DFT results

LAK on r2SCAN geometries predicts that cubic BN (F-43m) doped with Si on 1.56% of the N sites (1.3×10²¹ cm⁻³) (non-SOC calculation, ordered array of charge-neutral dopants, undoped r2SCAN cell parameters, dopant point group 3m) (remark: not checked against measurements; another form is close in energy, and other methods may prefer it) has a computed mean energy of the lowest minority-spin Si p level in the gap (above the valence band edge) of 1.72 eV, a computed bottom of the lowest minority-spin Si p level in the gap (above the valence band edge) of 1.54 eV, a computed top of the lowest minority-spin Si p level in the gap (above the valence band edge) of 1.94 eV, a filling of the lowest minority-spin Si p level in the gap of 100 % and a share on Si of the lowest minority-spin Si p level in the gap of 27 %.